Relaxed structures from a DFT study of the reaction O-H* + Mn(iPr-amd)2 → O-Mn(iPr-amd)* + HiPr-amd (first ligand exchange; iPr-amd = N,N'-diisopropylacetamidinato) on hydroxylated α-Al2O3(0001), with 15.3 bridging OH per nm²

They can include metastable forms and reference structures, such as a clean host or a free molecule. Learned potentials proposed many of the starting structures, and made any amorphous part.

A molecule (C16H34MnN4, net moment 5 μB), relaxed in r2SCAN+rVV10:
55
C16H34MnN4
Mn 0.067 -0.049 0.03
C -2.668 0.016 -3.088
C -1.155 -0.206 -3.105
C -0.427 1.088 -3.443
N -0.676 -0.674 -1.823
C -0.802 -1.925 -1.385
C -1.345 -3.061 -2.208
N -0.406 -2.076 -0.123
C -0.338 -3.359 0.542
C 1.03 -4.01 0.33
C -0.608 -3.153 2.027
H -3.2 -0.91 -2.857
H -2.922 0.749 -2.318
H -3.026 0.387 -4.051
H -0.921 -0.936 -3.894
H 0.652 0.925 -3.476
H -0.631 1.839 -2.674
H -0.752 1.485 -4.406
H -2.303 -3.392 -1.802
H -0.67 -3.917 -2.177
H -1.496 -2.773 -3.245
H -1.109 -4.036 0.148
H 1.092 -4.978 0.834
H 1.811 -3.36 0.733
H 1.236 -4.159 -0.731
H -0.55 -4.095 2.575
H -1.596 -2.716 2.183
H 0.134 -2.467 2.445
C 3.625 0.908 -0.684
C 3.086 1.303 0.685
C 3.724 0.448 1.781
N 1.648 1.147 0.68
C 0.825 1.907 1.4
C 1.3 3.092 2.194
N -0.444 1.511 1.327
C -1.559 2.235 1.897
C -1.945 3.435 1.03
C -2.731 1.273 2.036
H 3.195 1.538 -1.464
H 4.712 0.994 -0.722
H 3.355 -0.129 -0.901
H 3.356 2.354 0.865
H 3.342 0.72 2.767
H 3.484 -0.605 1.609
H 4.811 0.557 1.79
H 1.656 3.875 1.521
H 0.508 3.509 2.812
H 2.136 2.816 2.837
H -1.307 2.601 2.903
H -2.799 3.971 1.452
H -1.114 4.135 0.933
H -2.213 3.091 0.028
H -2.462 0.428 2.672
H -3.006 0.88 1.053
H -3.603 1.771 2.463

A slab (Al49C16H55MnN4O84, net moment 5 μB), relaxed in r2SCAN+rVV10 with the first 35 atoms held:
209
Lattice="12.5758 0 0 -6.2879 10.891 0 0 0 30" pbc="T T F"
Al 0.001 0 6
Al 8.085 1.556 6
Al 3.594 3.112 6
Al -0.897 4.668 6
Al 7.187 6.224 6
Al 2.696 7.78 6
Al -1.796 9.335 6
O 11.002 0.59 6.137
O 1.299 1.069 6.137
O 3.871 1.453 6.137
O 6.511 2.146 6.137
O 9.383 2.625 6.137
O -0.621 3.009 6.137
O 2.019 3.702 6.137
O 4.892 4.181 6.137
O 7.464 4.565 6.137
O -2.472 5.258 6.137
O 0.401 5.737 6.137
O 2.972 6.121 6.137
O 5.612 6.814 6.137
O -4.091 7.293 6.137
O -1.519 7.677 6.137
O 1.121 8.369 6.137
O 3.994 8.848 6.137
O 6.565 9.233 6.137
O -3.37 9.925 6.137
O -0.498 10.404 6.137
O 2.074 10.789 6.137
Al 5.391 1.038 7.002
Al 0.899 2.594 7.002
Al 8.984 4.149 7.002
Al 4.492 5.705 7.002
Al 0.001 7.261 7.002
Al -4.491 8.817 7.002
Al 3.594 10.373 7.002
Al 2.695 0.519 7.28
Al 10.78 2.075 7.281
Al 6.289 3.631 7.28
Al 1.797 5.187 7.281
Al -2.694 6.742 7.281
Al 5.39 8.298 7.281
Al 0.899 9.854 7.28
O 4.275 0.066 8.278
O 6.789 0.559 8.277
O 9.598 0.932 8.278
O -0.216 1.622 8.281
O 2.297 2.115 8.278
O 5.106 2.489 8.278
O 7.869 3.177 8.28
O 10.383 3.671 8.279
O 0.615 4.045 8.28
O 3.376 4.732 8.281
O 5.89 5.226 8.278
O 8.7 5.6 8.278
O -1.114 6.289 8.28
O 1.398 6.783 8.278
O 4.208 7.156 8.28
O 6.969 7.845 8.281
O -3.093 8.338 8.277
O -0.283 8.712 8.277
O 2.479 9.4 8.28
O 4.992 9.894 8.278
O -4.775 10.268 8.279
Al 8.087 1.554 9.149
Al 3.594 3.11 9.15
Al -1.795 9.334 9.147
Al 0.001 -0.001 9.151
Al -0.896 4.667 9.154
Al 7.187 6.221 9.151
Al 2.695 7.778 9.153
Al 5.389 1.038 9.608
Al 0.896 2.596 9.612
Al 8.983 4.149 9.611
Al 4.486 5.707 9.612
Al -0.002 7.261 9.612
Al -4.495 8.816 9.61
Al 3.591 10.372 9.612
O 8.36 0.119 10.463
O 11.186 0.479 10.468
O 1.111 0.966 10.467
O 3.87 1.676 10.461
O 6.697 2.033 10.463
O 9.197 2.518 10.465
O -0.619 3.233 10.468
O 2.201 3.586 10.474
O 4.708 4.076 10.464
O 7.464 4.787 10.464
O -2.287 5.145 10.468
O 0.214 5.634 10.469
O 2.965 6.344 10.462
O 5.796 6.698 10.47
O 8.296 7.185 10.463
O -1.523 7.9 10.459
O 1.303 8.257 10.468
O 3.806 8.743 10.464
O 6.564 9.456 10.465
O -3.189 9.816 10.464
O -0.687 10.3 10.463
Al 2.694 0.517 11.377
Al 10.78 2.074 11.388
Al 6.293 3.628 11.377
Al 1.795 5.187 11.399
Al -2.694 6.74 11.385
Al 5.389 8.297 11.387
Al 0.898 9.85 11.386
Al 12.552 0.02 11.723
Al 8.063 1.572 11.72
Al 3.576 3.133 11.719
Al -0.916 4.688 11.727
Al 7.164 6.245 11.724
Al 2.671 7.796 11.726
Al -1.821 9.351 11.714
O 6.935 0.443 12.605
H 4.837 0.589 12.631
O 9.603 1.097 12.569
O -0.424 1.541 12.634
O 2.468 1.993 12.628
O 5.122 2.649 12.555
O 7.667 3.095 12.628
O -2.05 3.554 12.602
H 8.428 3.7 12.643
O 0.621 4.224 12.589
O 3.176 4.657 12.612
O 6.057 5.103 12.63
H 3.913 5.29 12.632
O 8.706 5.767 12.569
O -1.324 6.211 12.632
O 1.552 6.671 12.622
O 4.219 7.314 12.551
O 6.762 7.765 12.632
O -2.959 8.224 12.586
O -0.281 8.881 12.562
O 2.273 9.321 12.631
O 5.136 9.779 12.604
H 3.026 9.938 12.644
O -4.769 10.442 12.573
O -2.214 10.876 12.629
H 0.32 2.166 12.663
H -0.57 6.825 12.657
H 7.516 8.379 12.653
H 7.319 0.157 13.437
H 2.928 1.64 13.395
H -1.669 3.274 13.437
H 6.525 4.781 13.406
H -2.599 7.963 13.436
H 5.502 9.491 13.443
H 9.768 1.357 13.474
H 5.311 2.893 13.46
H 0.783 4.548 13.479
H 8.884 6.025 13.473
H 1.915 6.422 13.479
H 4.38 7.545 13.464
H -0.138 9.164 13.465
H -4.627 10.736 13.473
H 1.301 2.903 14.875
H 3.459 3.161 14.901
H 4.684 4.439 14.876
H 3.68 8.67 14.942
H -0.847 4.25 15.002
H -1.349 7.987 14.982
H 4.995 6.494 15.075
H -2.327 9.475 15.064
H 0.802 9.592 15.191
H 5.93 0.057 15.283
C 3.882 3.991 15.462
H -1.016 2.561 15.556
C -1.844 8.694 15.658
H 5.269 8.865 15.731
C 0.974 3.389 15.807
C -0.545 3.525 15.762
C 2.828 5.015 15.754
C 4.288 8.388 15.807
N 1.528 4.731 15.886
C 4.426 6.873 15.939
C 0.174 10.19 15.864
N 3.091 6.306 15.95
H -2.604 8.139 16.212
H 4.302 3.609 16.396
C -0.796 9.271 16.608
H 0.849 10.689 16.563
H -0.915 3.893 16.725
Mn 1.174 6.596 16.749
H 3.785 8.787 16.694
H 0.891 1.526 16.916
H 2.451 2.346 17.038
C 1.373 2.505 16.989
C 5.211 6.536 17.208
H 6.201 6.999 17.186
N -0.063 8.186 17.214
H 5.342 5.46 17.329
H -1.315 9.868 17.369
H 1.056 2.973 17.925
H 4.672 6.912 18.081
C 0.01 7.943 18.521
N 0.795 6.908 18.807
H 2.256 4.79 19.395
H -1.801 8.7 19.38
C -0.724 8.766 19.543
H -0.448 9.819 19.455
H -0.292 4.616 19.729
H 3.102 6.23 19.97
C 0.946 6.337 20.127
C 2.26 5.566 20.166
H -1.174 5.967 20.446
C -0.229 5.42 20.468
H -0.509 8.437 20.556
H 1.002 7.128 20.89
H 2.409 5.088 21.136
H -0.112 4.972 21.458

A slab (Al49C16H55MnN4O84, net moment 5 μB), relaxed in r2SCAN+rVV10 with the first 35 atoms held:
209
Lattice="12.5758 0 0 -6.2879 10.891 0 0 0 30" pbc="T T F"
Al 0.001 0 6
Al 8.085 1.556 6
Al 3.594 3.112 6
Al -0.897 4.668 6
Al 7.187 6.224 6
Al 2.696 7.78 6
Al -1.796 9.335 6
O 11.002 0.59 6.137
O 1.299 1.069 6.137
O 3.871 1.453 6.137
O 6.511 2.146 6.137
O 9.383 2.625 6.137
O -0.621 3.009 6.137
O 2.019 3.702 6.137
O 4.892 4.181 6.137
O 7.464 4.565 6.137
O -2.472 5.258 6.137
O 0.401 5.737 6.137
O 2.972 6.121 6.137
O 5.612 6.814 6.137
O -4.091 7.293 6.137
O -1.519 7.677 6.137
O 1.121 8.369 6.137
O 3.994 8.848 6.137
O 6.565 9.233 6.137
O -3.37 9.925 6.137
O -0.498 10.404 6.137
O 2.074 10.789 6.137
Al 5.391 1.038 7.002
Al 0.899 2.594 7.002
Al 8.984 4.149 7.002
Al 4.492 5.705 7.002
Al 0.001 7.261 7.002
Al -4.491 8.817 7.002
Al 3.594 10.373 7.002
Al 2.696 0.519 7.28
Al 10.78 2.075 7.281
Al 6.289 3.631 7.28
Al 1.797 5.187 7.282
Al -2.694 6.742 7.281
Al 5.39 8.298 7.281
Al 0.899 9.854 7.28
O 4.275 0.065 8.279
O 6.789 0.559 8.277
O 9.598 0.933 8.278
O -0.216 1.622 8.281
O 2.297 2.115 8.278
O 5.106 2.489 8.278
O 7.868 3.177 8.279
O 10.382 3.671 8.279
O 0.615 4.045 8.28
O 3.376 4.733 8.282
O 5.89 5.227 8.278
O 8.699 5.6 8.278
O -1.114 6.288 8.282
O 1.398 6.782 8.278
O 4.207 7.156 8.28
O 6.969 7.845 8.281
O -3.093 8.338 8.278
O -0.283 8.712 8.278
O 2.479 9.4 8.279
O 4.993 9.894 8.278
O -4.775 10.268 8.279
Al 0.001 -0.001 9.15
Al 8.087 1.555 9.149
Al 3.594 3.111 9.15
Al -1.794 9.333 9.149
Al -0.896 4.666 9.155
Al 7.187 6.221 9.151
Al 2.695 7.778 9.152
Al 5.388 1.038 9.608
Al 0.896 2.597 9.612
Al 8.982 4.151 9.611
Al 4.485 5.707 9.613
Al -0.002 7.259 9.613
Al -4.494 8.816 9.61
Al 3.591 10.372 9.61
O 8.36 0.121 10.462
O 11.185 0.477 10.468
O 1.112 0.966 10.465
O 3.87 1.677 10.46
O 6.696 2.033 10.465
O 9.195 2.519 10.463
O -0.621 3.232 10.466
O 2.2 3.587 10.476
O 4.707 4.076 10.464
O 7.461 4.787 10.462
O -2.288 5.145 10.468
O 0.214 5.631 10.473
O 2.965 6.344 10.466
O 5.795 6.699 10.47
O 8.296 7.186 10.463
O -1.521 7.9 10.463
O 1.305 8.257 10.465
O 3.807 8.744 10.464
O 6.565 9.457 10.465
O -3.188 9.814 10.466
O -0.685 10.301 10.462
Al 2.696 0.517 11.375
Al 10.778 2.074 11.383
Al 6.292 3.63 11.38
Al 1.793 5.186 11.409
Al -2.695 6.739 11.388
Al 5.39 8.298 11.386
Al 0.9 9.851 11.378
Al 12.554 0.021 11.721
Al 8.062 1.574 11.72
Al 3.575 3.134 11.718
Al -0.918 4.686 11.729
Al 7.163 6.245 11.723
Al 2.671 7.794 11.724
Al -1.818 9.351 11.719
O 6.937 0.442 12.61
H 4.837 0.589 12.637
O 9.602 1.097 12.568
O -0.424 1.543 12.626
O 2.471 1.99 12.627
H 0.315 2.174 12.648
O 5.12 2.652 12.558
O 7.665 3.097 12.627
O 10.522 3.552 12.599
H 8.424 3.706 12.645
O 0.616 4.219 12.593
O 3.175 4.657 12.613
O 6.05 5.106 12.626
H 3.914 5.288 12.635
O 8.703 5.768 12.567
O -1.323 6.209 12.633
O 1.549 6.673 12.62
O 4.219 7.323 12.559
O 6.765 7.767 12.632
O -2.952 8.224 12.594
H 7.52 8.379 12.649
O -0.272 8.882 12.56
O 2.274 9.324 12.623
O 5.142 9.78 12.612
H 3.028 9.938 12.641
O -4.769 10.444 12.576
O -2.213 10.876 12.626
H -0.567 6.82 12.657
H 7.342 0.154 13.432
H 2.94 1.631 13.387
H -1.672 3.26 13.43
H 6.5 4.796 13.416
H -2.589 7.952 13.44
H 5.537 9.485 13.436
H 9.765 1.368 13.472
H 5.307 2.899 13.463
H 0.765 4.502 13.501
H 8.86 6.035 13.473
H 1.882 6.437 13.493
H 4.375 7.59 13.464
H -0.101 9.171 13.455
H -4.63 10.757 13.47
H 1.192 2.629 14.738
H 3.425 3.117 14.882
H 4.497 4.521 14.936
H 3.058 8.571 14.869
H -1.192 8.536 14.975
H -1.055 3.771 15.135
H -2.482 6.317 15.077
H 4.537 6.543 15.147
H -2.708 9.412 15.235
H -3.997 7.223 15.388
H -1.034 2.022 15.493
C 3.725 3.976 15.477
C 0.884 3.017 15.72
C 2.541 4.856 15.74
C -1.866 8.934 15.74
C -0.64 2.997 15.786
N 1.289 4.408 15.846
C 3.612 8.373 15.79
H 4.54 8.95 15.778
N 2.629 6.175 15.935
C -3.12 6.759 15.853
C 3.895 6.886 15.974
H -1.319 9.691 16.306
H 4.143 3.621 16.422
H 9.115 5.949 16.502
C -2.299 7.784 16.641
H 3.005 8.732 16.628
H 1.011 1.106 16.732
H 2.534 1.997 16.743
Mn 0.671 6.221 16.699
C 1.452 2.104 16.809
H -0.974 3.225 16.803
N -1.121 7.154 17.196
C 4.656 6.654 17.281
H 5.602 7.201 17.279
H 4.874 5.597 17.439
H -2.932 8.193 17.439
H 1.209 2.508 17.796
H 4.055 7.006 18.123
C -0.996 6.824 18.481
N 0.155 6.218 18.754
H -2.997 6.642 19.236
H 2.324 4.821 19.299
H 0.056 3.621 19.504
C -2.058 7.131 19.502
H -2.251 8.205 19.536
C 0.488 5.663 20.048
H 2.508 6.434 19.996
C 1.998 5.477 20.112
H -1.311 4.451 20.247
C -0.227 4.331 20.285
H -1.77 6.803 20.497
H 0.204 6.358 20.853
H 2.302 5.03 21.061
H 0.038 3.903 21.255

A slab (Al49C16H55MnN4O84, net moment 5 μB), relaxed in r2SCAN+rVV10 with the first 35 atoms held:
209
Lattice="12.5758 0 0 -6.2879 10.891 0 0 0 30" pbc="T T F"
Al 0.001 0 6
Al 8.085 1.556 6
Al 3.594 3.112 6
Al -0.897 4.668 6
Al 7.187 6.224 6
Al 2.696 7.78 6
Al -1.796 9.335 6
O 11.002 0.59 6.137
O 1.299 1.069 6.137
O 3.871 1.453 6.137
O 6.511 2.146 6.137
O 9.383 2.625 6.137
O -0.621 3.009 6.137
O 2.019 3.702 6.137
O 4.892 4.181 6.137
O 7.464 4.565 6.137
O -2.472 5.258 6.137
O 0.401 5.737 6.137
O 2.972 6.121 6.137
O 5.612 6.814 6.137
O -4.091 7.293 6.137
O -1.519 7.677 6.137
O 1.121 8.369 6.137
O 3.994 8.848 6.137
O 6.565 9.233 6.137
O -3.37 9.925 6.137
O -0.498 10.404 6.137
O 2.074 10.789 6.137
Al 5.391 1.038 7.002
Al 0.899 2.594 7.002
Al 8.984 4.149 7.002
Al 4.492 5.705 7.002
Al 0.001 7.261 7.002
Al -4.491 8.817 7.002
Al 3.594 10.373 7.002
Al 2.695 0.519 7.28
Al 10.78 2.075 7.281
Al 6.289 3.631 7.28
Al 1.797 5.187 7.281
Al -2.694 6.742 7.281
Al 5.39 8.298 7.281
Al 0.899 9.854 7.28
O 4.274 0.065 8.28
O 6.788 0.559 8.277
O 9.598 0.933 8.277
O -0.216 1.622 8.28
O 2.298 2.116 8.279
O 5.106 2.489 8.279
O 7.868 3.178 8.279
O 10.383 3.671 8.279
O 0.616 4.045 8.28
O 3.376 4.732 8.281
O 5.89 5.226 8.278
O 8.699 5.6 8.279
O -1.114 6.289 8.281
O 1.398 6.782 8.277
O 4.208 7.155 8.279
O 6.97 7.845 8.281
O -3.093 8.338 8.278
O -0.283 8.712 8.278
O 2.479 9.4 8.279
O 4.993 9.894 8.277
O -4.774 10.268 8.279
Al 0.002 0 9.149
Al 8.086 1.555 9.148
Al -1.794 9.333 9.149
Al 3.594 3.111 9.151
Al -0.896 4.667 9.154
Al 7.186 6.221 9.152
Al 2.695 7.777 9.152
Al 5.388 1.039 9.608
Al 0.897 2.597 9.612
Al 8.982 4.151 9.611
Al 4.485 5.707 9.613
Al -0.001 7.259 9.612
Al -4.494 8.816 9.611
Al 3.591 10.372 9.609
O 8.36 0.121 10.46
O 11.186 0.478 10.465
O 1.112 0.966 10.466
O 3.87 1.676 10.463
O 6.695 2.034 10.465
O 9.194 2.518 10.461
O -0.62 3.233 10.465
O 2.201 3.587 10.477
O 4.708 4.076 10.465
O 7.463 4.788 10.464
O -2.287 5.146 10.467
O 0.214 5.634 10.473
O 2.965 6.343 10.464
O 5.797 6.699 10.469
O 8.297 7.186 10.465
O -1.521 7.9 10.462
O 1.307 8.257 10.462
O 3.807 8.744 10.462
O 6.566 9.457 10.465
O -3.189 9.813 10.47
O -0.686 10.3 10.462
Al 2.695 0.516 11.378
Al 10.777 2.074 11.381
Al 6.292 3.629 11.381
Al 1.794 5.187 11.41
Al -2.694 6.739 11.383
Al 5.39 8.298 11.385
Al 0.901 9.852 11.375
Al 12.552 0.021 11.72
Al 8.061 1.573 11.719
Al 3.575 3.134 11.72
Al -0.917 4.686 11.729
Al 7.164 6.246 11.725
Al 2.671 7.795 11.723
Al -1.816 9.35 11.72
O 4.221 7.318 12.549
O 6.931 0.443 12.601
H 4.84 0.589 12.629
O 9.601 1.096 12.565
O -0.426 1.543 12.628
O 2.468 1.991 12.63
O 5.119 2.653 12.563
O 7.665 3.096 12.627
O 10.518 3.551 12.59
H 8.427 3.702 12.641
O 0.617 4.223 12.593
O 3.177 4.656 12.616
O 6.052 5.106 12.627
H 3.916 5.287 12.636
O 8.706 5.768 12.568
O -1.325 6.209 12.635
O 1.555 6.673 12.627
O 6.762 7.767 12.632
O -2.952 8.223 12.596
O -0.266 8.877 12.552
O 2.274 9.325 12.622
O 5.137 9.781 12.604
H 3.025 9.943 12.637
O -4.772 10.447 12.582
O -2.212 10.876 12.628
H 0.313 2.174 12.653
H -0.567 6.818 12.656
H 7.515 8.381 12.66
H 7.308 0.165 13.439
H 2.933 1.644 13.396
H -1.686 3.262 13.427
H 6.503 4.794 13.417
H -2.589 7.928 13.434
H 5.511 9.492 13.44
H 9.769 1.353 13.471
H 5.299 2.911 13.467
H 0.77 4.525 13.496
H 8.885 6.014 13.475
H 1.92 6.437 13.489
H 4.388 7.554 13.46
H -0.058 9.125 13.452
H -4.654 10.786 13.469
H 1.117 2.728 14.82
H -1.374 8.596 14.751
H 3.293 8.66 14.797
H 3.355 3.133 14.96
H -1.08 4.037 15.009
H 4.51 4.474 15
H 4.993 0.093 15.101
H 4.687 6.553 15.122
H -3.471 9.532 15.124
H -1.171 2.323 15.511
C 3.686 3.999 15.53
C 0.789 3.232 15.743
C -0.735 3.298 15.737
C 2.552 4.966 15.694
C 3.816 8.427 15.728
H 4.774 8.953 15.746
H 0.212 10.244 15.685
N 1.268 4.606 15.754
N 2.716 6.286 15.803
C -1.513 8.938 15.78
C 4.014 6.925 15.912
C -0.865 10.323 15.858
H -3.463 8.007 16.018
C -3.031 9.01 15.977
Mn 0.698 6.535 16.344
H 4.046 3.661 16.505
H 3.205 8.814 16.55
N -0.806 7.939 16.563
H -1.099 3.625 16.716
H -1.005 10.78 16.841
H 0.769 1.426 16.935
C 1.251 2.407 16.946
H -3.317 9.544 16.884
H 2.329 2.249 16.956
C 4.685 6.658 17.261
H 5.648 7.172 17.32
H 4.859 5.594 17.426
H 0.97 2.915 17.872
C -0.808 7.821 17.893
H 4.046 7.027 18.066
N 0.081 6.93 18.324
H -1.799 9.628 18.505
H -2.725 8.161 18.783
C -1.72 8.587 18.811
H 1.737 5.065 19.173
H -0.795 4.557 19.275
C 0.163 6.446 19.684
H -1.914 5.812 19.816
H 2.317 6.627 19.759
H -1.367 8.552 19.839
C 1.553 5.862 19.9
C -0.915 5.398 19.963
H 0.033 7.271 20.401
H 1.655 5.446 20.904
H -0.847 5.02 20.986

A slab (Al49C16H55MnN4O84, net moment 5 μB), relaxed in r2SCAN+rVV10 with the first 35 atoms held:
209
Lattice="12.5758 0 0 -6.2879 10.891 0 0 0 30" pbc="T T F"
Al 0.001 0 6
Al 8.085 1.556 6
Al 3.594 3.112 6
Al -0.897 4.668 6
Al 7.187 6.224 6
Al 2.696 7.78 6
Al -1.796 9.335 6
O 11.002 0.59 6.137
O 1.299 1.069 6.137
O 3.871 1.453 6.137
O 6.511 2.146 6.137
O 9.383 2.625 6.137
O -0.621 3.009 6.137
O 2.019 3.702 6.137
O 4.892 4.181 6.137
O 7.464 4.565 6.137
O -2.472 5.258 6.137
O 0.401 5.737 6.137
O 2.972 6.121 6.137
O 5.612 6.814 6.137
O -4.091 7.293 6.137
O -1.519 7.677 6.137
O 1.121 8.369 6.137
O 3.994 8.848 6.137
O 6.565 9.233 6.137
O -3.37 9.925 6.137
O -0.498 10.404 6.137
O 2.074 10.788 6.137
Al 5.39 1.038 7.002
Al 0.899 2.594 7.002
Al 8.984 4.149 7.002
Al 4.492 5.705 7.002
Al 0.001 7.261 7.002
Al -4.49 8.817 7.002
Al 3.594 10.373 7.002
Al 2.695 0.52 7.28
Al 10.78 2.075 7.281
Al 6.289 3.631 7.28
Al 1.797 5.187 7.282
Al -2.694 6.742 7.28
Al 5.39 8.298 7.281
Al 0.899 9.854 7.28
O 4.275 0.066 8.278
O 6.79 0.559 8.277
O 9.597 0.932 8.279
O -0.217 1.622 8.28
O 2.297 2.116 8.278
O 5.107 2.489 8.278
O 7.869 3.178 8.28
O 10.382 3.671 8.278
O 0.615 4.045 8.28
O 3.376 4.733 8.281
O 5.891 5.226 8.278
O 8.699 5.601 8.279
O -1.113 6.289 8.282
O 1.399 6.783 8.281
O 4.208 7.156 8.28
O 6.97 7.845 8.28
O -3.092 8.338 8.277
O -0.282 8.712 8.279
O 2.478 9.399 8.283
O 4.991 9.894 8.279
O -4.776 10.268 8.278
Al -1.794 9.334 9.144
Al 0 0 9.151
Al 8.086 1.555 9.151
Al 3.594 3.111 9.151
Al -0.897 4.666 9.152
Al 7.187 6.222 9.15
Al 2.697 7.777 9.155
Al 5.388 1.04 9.609
Al 0.896 2.596 9.612
Al 8.982 4.15 9.611
Al 4.487 5.706 9.613
Al -0.001 7.259 9.612
Al -4.496 8.818 9.609
Al 3.591 10.372 9.612
O 8.361 0.119 10.467
O 11.185 0.478 10.469
O 1.11 0.964 10.463
O 3.867 1.675 10.459
O 6.698 2.032 10.465
O 9.196 2.518 10.464
O -0.622 3.233 10.464
O 2.202 3.588 10.473
O 4.706 4.075 10.463
O 7.464 4.789 10.465
O -2.288 5.148 10.466
O 0.215 5.631 10.473
O 2.968 6.341 10.466
O 5.798 6.701 10.466
O 8.298 7.189 10.465
O -1.521 7.901 10.461
O 1.302 8.253 10.477
O 3.804 8.744 10.468
O 6.562 9.456 10.463
O -3.188 9.813 10.462
O -0.683 10.302 10.461
Al 2.691 0.517 11.382
Al 10.78 2.075 11.387
Al 6.292 3.63 11.381
Al 1.798 5.179 11.404
Al -2.696 6.741 11.381
Al 5.39 8.298 11.385
Al 0.9 9.852 11.384
Al 12.552 0.022 11.724
Al 8.064 1.577 11.723
Al 3.575 3.127 11.722
Al -0.916 4.685 11.724
Al 7.162 6.245 11.722
Al 2.674 7.791 11.73
Al -1.822 9.357 11.707
O 5.126 2.647 12.546
O 6.946 0.441 12.62
H 4.817 0.608 12.628
O 9.605 1.101 12.571
O -0.423 1.546 12.627
O 2.45 1.995 12.606
H 0.325 2.168 12.65
O 7.664 3.098 12.629
O 10.517 3.562 12.594
H 8.421 3.709 12.649
O 0.615 4.217 12.59
O 3.18 4.644 12.631
O 6.041 5.11 12.612
H 3.933 5.257 12.647
O 8.705 5.774 12.574
O -1.317 6.219 12.62
O 1.564 6.656 12.629
H -0.557 6.825 12.623
O 4.224 7.323 12.555
O 6.764 7.767 12.629
O -2.946 8.228 12.606
H 7.515 8.385 12.648
O -0.285 8.89 12.567
O 2.271 9.315 12.639
O 5.14 9.78 12.612
O -4.77 10.435 12.565
O -2.217 10.875 12.62
H 3.03 9.924 12.657
H 7.374 0.151 13.43
H 2.84 1.699 13.432
H -1.702 3.291 13.443
H 6.44 4.813 13.434
H 1.963 6.335 13.445
H -2.545 7.947 13.431
H 5.536 9.49 13.437
H 9.784 1.358 13.475
H 5.319 2.854 13.459
H 0.754 4.456 13.511
H 8.848 6.064 13.475
H 4.411 7.541 13.467
H -0.166 9.232 13.452
H -4.609 10.703 13.471
H -0.657 7.252 14.822
H 0.89 8.117 14.843
H -1.463 5.232 14.874
H 4.623 6.051 14.944
H 4.819 0.767 15.042
H 4.052 2.367 14.998
H -0.731 2.811 15.048
H 2.91 7.894 15.085
H 1.749 1.071 15.246
C 0.225 7.474 15.421
H -3.619 10.438 15.393
H 10.183 3.073 15.647
C 4.471 1.599 15.657
H 5.295 7.526 15.675
C -1.337 3.305 15.815
C -1.102 4.813 15.826
C 0.933 6.208 15.798
C 4.562 6.724 15.803
C 2.271 0.405 15.943
N 0.33 5.025 15.943
N 2.244 6.143 16.039
C 3.148 7.273 15.965
H 5.319 2.047 16.181
H -0.083 8.012 16.321
C 3.389 1.178 16.647
H 1.529 0.05 16.662
H 4.839 6.154 16.696
H -1.043 2.877 16.778
Mn 2.053 4.224 16.827
H -2.956 5.219 16.883
C -1.89 5.445 16.974
H -1.776 6.53 16.999
H 3.773 8.987 17.148
C 3.06 8.161 17.206
N 2.858 2.368 17.266
H 2.06 8.582 17.326
H 3.843 0.516 17.396
H -1.536 5.045 17.928
H 3.288 7.57 18.097
C 2.702 2.542 18.578
N 2.154 3.715 18.878
H 2.658 0.542 19.353
H 1.191 6.088 19.513
H 4.194 1.368 19.574
C 3.111 1.506 19.589
H -0.042 4.871 19.859
H 3.647 5.587 20.124
C 1.986 4.215 20.225
C 0.905 5.288 20.203
H 2.818 1.79 20.596
H 4.074 4.012 20.797
C 3.298 4.779 20.771
H 1.646 3.414 20.899
H 0.758 5.721 21.194
H 3.171 5.175 21.782
